Simulation summary

According to r²SCAN, W on Al's site in wurtzite AlN in P63mc (charge +2, 1 unpaired electron) has a W displacement from the ideal lattice site of 0.14 Å.